Simulation summary

Calculations on Sn on Zn's site in ZnTe (space group F-43m) (net spin 0 μB at charge +2 and 1 μB at charge +1) with DD-r2SCAN (remark: such values missed their lab check) yield a luminescence band width at 0 K for capture of an electron by the defect with charge +2 of 0.18 eV and a luminescence band width at 0 K for capture of a hole by the defect with charge +1 of 0.16 eV.
Calculations on the metal atom (of those within 4 Å) whose 1s level changes most at interstitial H (charge +1) in amorphous InGaZnO_x (In/Ga/Zn molar ratio 2/1/1) with LAK ΔSCF on r2SCAN geometries (remark: not checked against measurements; a learned potential made the glass; without the cell's charged background, about 0.2 eV higher per unit of positive charge; some sites include a lasting rearrangement of the glass) yield an avg. ΔBE(In 3d) (11 sites bonded to 5 O, vs. mean In BE of the defect-free film) of 0.22 eV.
Calculations on an O vacancy with added H and F near the interface of amorphous Al2O3 on amorphous SiO2 (0.6 Å into the amorphous Al2O3 from interface 1) with r²SCAN (remark: one site in one model; a lower structure may be missing; includes a wider rearrangement of the stack; not checked against measurements) yield a passivation energy relative to free H and F atoms (positive for binding), charge state +2 unchanged of 8.51 eV and an energy to remove the bound H and F as free atoms, with EF at the VBM of amorphous Al2O3 of 8.51 eV.
Calculations on substitutional Co (Si site) at the (011) twin boundary of NiSi in the MnP structure (1.51 at/nm² of solute) with r²SCAN (remark: the solute's site lies off the boundary plane) yield a minimum Co-Ni distance of 2.40 angstrom, a minimum Co-Si distance of 2.47 angstrom, a cobalt solute charge by Bader partitioning of 0.24 e, a GB expansion along the plane normal, referenced to the clean GB of -0.03 angstrom and a Co impurity moment of 1.88 μB.
With HSE06 ΔSCF on r2SCAN+rVV10 geometries, we obtain for an N atom (in C8H24HfN4; bonded to 2 C and Hf; one of 3 alike) of reacted Hf(NMe2)4 (turned into C8H24ClHfN4 (with Cl from the slab, on Ge)) on dimerized Ge(100) (2×1) with a monolayer of Cl, one on each dimer atom (0.78 nm⁻² coverage) (remark: its lab check passed, but had no case like this; other products may be lower) a N 1s BE (vs. E_vac of the adsorbate-free surface, one-point calibration to experiment) of 402.75 eV.
Calculations on a germanium vacancy (V_Ge) in the vicinity of the Ge(001)-GeO2 interface (depth 3.5 Å in Ge (interface 1), site coordinated by 4 Ge) with HSE (remark: one site in one model) yield a total spin magnetic moment (q = +1) of 1 μB, a d(Ge–Ge), shortest across the vacancy in the +1 charge state of 2.94 angstrom and a max. Hirshfeld spin per atom (Ge, q = +1) of 0.46 μB.
With r²SCAN, we obtain for a (111)-oriented AlIr surface (space group Pm-3m) (15.5 Å slab cleaved between layers 0.86 Å apart to expose Al and Ir on opposite faces, positions optimized in the 1×1 cell, iridium lying 0.87 Å below the highest atom of the aluminum face) (remark: r2SCAN probably overstates the clean faces' magnetism) an outward displacement from the ideal bulk position of -0.08 angstrom, a magnitude of the lateral shift from the unrelaxed bulk position of 0.00 angstrom, a Bader charge of -3.13 e and a minimum Ir-Al distance of 2.482 angstrom.
Calculations on the first transition state in the aqueous cleavage of the Ge-O bond of Ge(OH)F2-OSiH3 (a cluster model of SiGe's oxide) by H3PO4 (3 further explicit waters, etchant at 1 mol/L, associative path; at this point: Ge-O forms and H transfer) with B3LYP-D4/C-PCM yield a Ge–O_LG distance (LG: leaving group) of 1.755 angstrom, a magnitude of the imaginary frequency ν‡ of 370 cm⁻¹, a germanium–oxygen separation along the forming bond of 2.232 angstrom and an angle of the bond being formed to the leaving-group bond of 84 deg.
With HSE, we obtain for a scandium–oxygen defect pair (Sc_Si–O_C) in 4H-silicon carbide (space group P63mc) (hk configuration, C(h) and Si(k) sites, total magnetic moment 1 μ_B for q = 0 and 0 μ_B for q = -1) a mass-weighted displacement ΔQ between charge states 0 and -1 of 1.60 amu^½ Å and a ΔR_max between charge states 0 and -1 of 0.25 angstrom.
With ωB97M-V/SMD//B3LYP-D4 with no outer waters, we obtain for coordination of the H2PO4⁻ anion to [Pb(H2PO4)(H2O)4]⁺ in water to yield neutral [Pb(H2PO4)2(H2O)3] and release one H2O (ligand, in any protonation state: phosphate) (remark: this method missed its lab check; the method's mean absolute error on like measurements is 9.3 log units) a log10 of the association constant at 25 °C of 7.1 and a standard reaction Gibbs energy at 25 °C of -40.6 kJ/mol.
Calculations on the first transition state in the aqueous cleavage of the Si-O bond of SiF3-OSn(OH)3 (a cluster model of a silicate of Sn) by water (helped by H3PO4) (3 further explicit waters, etchant at 1 mol/L, associative path; at this point: Si-O forms) with B3LYP-D4/C-PCM yield a Si–O_LG distance (LG: leaving group) of 1.580 angstrom, a magnitude of the imaginary frequency ν‡ of 175 cm⁻¹, a silicon–oxygen separation along the forming bond of 2.261 angstrom and an angle of the bond being formed to the leaving-group bond of 81 deg.
With PBE0-D3(BJ) on r2SCAN+rVV10 geometries, we obtain for the reaction Si-N + HBr → Si-Br + H-N of one molecule with one Si-N bond in amorphous SiOCN with 11% H (modelled as Si40O40N18C10H14) (at one 1.74 Å bond picked as typical, with the attacked Si bonded to 3 O and 1 N, and the leaving N to 1 H and 2 Si at angles of 107° and 139° to the bond) (remark: not checked against measurements; the glass is a bond-switching model) an energy of the molecular precursor state relative to the gas-phase molecule plus the empty glass of -0.51 eV.
With HSE06-D3(BJ)//r2SCAN+rVV10, we obtain for the reaction Zr(py)* + pyridine(g) → Zr(py)2* (py = pyridine) at a top Zr atom (originally bonded to 6 F) on amorphous-phase ZrF4 (A = 1.39 nm² per surface cell) (remark: not checked against measurements; one site of one small amorphous model) a reaction energy of ligand uptake of -1.61 eV.
Calculations on GaSb (F-43m) with Zn on 3.12% of the Ga sites (5.5×10²⁰ cm⁻³) (periodic array of neutral dopants, at the undoped r2SCAN+rVV10 lattice) with r²SCAN (remark: not checked against measurements) yield a SOC-induced change in E_VBM − EF (undoped host, rigid-band approximation, same hole concentration) of 0.173 eV.
Calculations on an In atom (bonded to 5 O; 2.63 Å from the defect) at an O vacancy (charge +2; the missing O was bonded to 3 In and 1 Ga; nearest metals Ga at 2.3 Å, In at 2.6 Å, In at 2.6 Å, In at 2.6 Å and Zn at 2.7 Å) in amorphous InGaZnO_x (In/Ga/Zn molar ratio 4/1/1) with r²SCAN (remark: not checked against measurements; a learned potential made the glass; without the cell's charged background, about 0.2 eV higher per unit of positive charge; with the core hole its sign may differ) yield an initial-state In 1s core-level binding energy shift relative to the In average in the defect-free film of 0.38 eV and an In 1s binding energy shift in the initial-state approximation, relative to the same atom without the defect of 0.34 eV.
With r²SCAN, we obtain for Be on In's site next to O on P's site in zinc-blende InP (space group F-43m) (charge 0, C3v symmetry, local vibrational mode: the 2nd highest of 8, 2-fold degenerate) a harmonic vibrational wavenumber of 411 cm⁻¹, a harmonic vibrational frequency (64-site supercell, single k-point) of 416 cm⁻¹ and a harmonic wavenumber after ¹⁶O → ¹⁸O isotopic substitution of the defect's oxygen of 390 cm⁻¹.